| formula | case | theory | remark | q for all E_F within the Si band gap [e] |
|---|---|---|---|---|
| Si dangling bond (backed by two O and one Si) with added SH near the interface of SiO2 on Si(110) | 1.4 Å into the amorphous SiO2 from interface 1 | HISS | one site in one model; shallow levels aren't counted; a lower structure may be missing | 0.00 |
| Si dangling bond back-bonded to three Si atoms near the HfO2/Si(001) interface | 0.7 Å into the Si from interface 2, the lower (001) face of Si against HfO2 | TASK | one site in one model; shallow levels aren't counted | -1 |
| N-vacancy center plus extra H in the near-interface region of the Si3N4/Si(001) structure | 0.1 Å into the Si from interface 1 | HSE06 hybrid DFT | one site in one model; shallow levels aren't counted; includes a wider rearrangement of the stack | 0.00 |
| interstitial O near the interface of Si4O5N2 on Si(001) | 0.8 Å into the Si from interface 2, bonded to 2 Si at charge 0 | HSE06 hybrid DFT | one site in one model; shallow levels aren't counted | 0.00 |
| N vacancy close to the Si(001)/Si2N2O interface | 0.4 Å into the Si from interface 2, at a site bonded to 3 Si | HSE06 hybrid DFT | one site in one model; shallow levels aren't counted | 1 |
| interstitial H near the interface of HfO2/SiO2 on Si(110) | 1.7 Å into the amorphous HfO2 from interface 3, the second interface of SiO2 with HfO2, bonded to 1 O at charge +1, bonded to 2 Hf at charge -1 | r2SCAN meta-GGA | one site in one model; shallow levels aren't counted | 1 |
| a Si dangling bond (backed by two Si and one O) with added OH near the interface of Al2O3 on Si(001) | 0.6 Å into the Si from interface 2, the lower (001) face of Si against Al2O3 | r2SCAN meta-GGA | one site in one model; shallow levels aren't counted; a lower structure may be missing; the passivant also bonds to other atoms | 0.00 |